First-principles data

Q: What does r2SCAN+rVV10 give for K2ThCl6 (space group P-62m)?
A: The volume is 25.8 Å³ per atom.